Computed values

1. rhombohedral BaCu₂Sn (R3̄m, #166): r²SCAN states at the Fermi level per eV per atom of its element (Ba 5d) 0.60, states at the Fermi level per eV per atom of its element (Cu 3d) 0.068, states at the Fermi level per eV per atom of its element (Sn 5s) 0.032, states at the Fermi level per eV per atom of its element (Sn 5p) 0.30
2. monoclinic RbCo₂ScBr₈ (C2/m, #12): r2SCAN+U+rVV10 distance to the next valence band of its spin 0.02 eV
3. triclinic Ru₃(CO)₆Cl₆·8H₂O (P1̄, #2): r2SCAN+rVV10 nearest neighbours (H–O) 0.96 Å, nearest neighbours (C–O) 1.14 Å, nearest neighbours (Ru–C) 1.88 Å, nearest neighbours (Ru–O) 2.10 Å, nearest neighbours (H–Cl) 2.17 Å, nearest neighbours (Ru–Cl) 2.42 Å
4. orthorhombic V₁₂MoGe₃ (Pmmm, #47): r²SCAN electrons per atom (filled shells, Ge 4p) 3.3, band centre from the Fermi level (filled shells, Ge 4p) -3.68 eV
5. triclinic C₁₀H₂₀CuN₂O₄ (P1, #1): r2SCAN+rVV10 formation energy -0.39 eV/atom
6. orthorhombic Sr₂Cr₂F₁₀·H₂O (Cmce, #64): r2SCAN+U nearest neighbours (O–H) 0.98 Å, nearest neighbours (H–F) 1.64 Å, nearest neighbours (Cr–F) 1.89 Å, nearest neighbours (Sr–F) 2.46 Å
7. monoclinic Pr₆Ti₂O₆S₇ (P2₁/m, #11): r²SCAN density 5.34 g/cm³
8. tetragonal Pd₂CuIn₃ (P4/mmm, #123): r²SCAN mean Bader charge (Pd) -0.62 e, mean Bader charge (Cu) -0.19 e, mean Bader charge (In) 0.48 e
9. orthorhombic Hf₂CoB₂ (Cmmm, #65): r²SCAN nearest neighbours (B–B) 1.81 Å, nearest neighbours (Co–B) 2.47 Å, nearest neighbours (Hf–B) 2.48 Å
10. orthorhombic Zr₂Co₄Ga₃ (Cmce, #64): r²SCAN nearest neighbours (Co–Ga) 2.40 Å, nearest neighbours (Zr–Co) 2.74 Å
11. hexagonal Ti₃Mn₃SiAs₂ (P6̄2m, #189): r²SCAN net magnetic moment 0.85 μB/atom
12. orthorhombic FePt₆Cu₅ (Immm, #71): r²SCAN nearest neighbours (Fe–Pt) 2.62 Å, nearest neighbours (Pt–Cu) 2.63 Å